First-principles data

a ferroelectric Pca2_1 Hf₀.₅Zr₀.₅O₂(001) film sandwiched between Ta-terminated TaN(111) electrodes under short-circuit conditions (8 cation planes thick, ordered alloy, rock-salt TaN strained to fit the film, abrupt single-domain model, polarization counted from cubic fluorite, with 1/2 O added and 1/2 H added for each outermost cation at its top interface, polarized away from the top interface, at the interface that the polarization points away from) was studied in r2SCAN+rVV10 (remark: not checked against measurements; an electrode reconstructed), where its areal density of Hf(film)–Ta(electrode) contacts equals 12.6 per nm², its length of the shortest contact between hafnium in the film and tantalum in the electrode equals 3.20 angstrom, its average length of interfacial contacts between Hf atoms of the film and Ta atoms of the electrode equals 3.58 angstrom, its areal density of Zr(film)–Ta(electrode) contacts equals 12.6 per nm², its length of the shortest contact between zirconium in the film and tantalum in the electrode equals 3.23 angstrom and its average length of interfacial contacts between Zr atoms of the film and Ta atoms of the electrode equals 3.61 angstrom.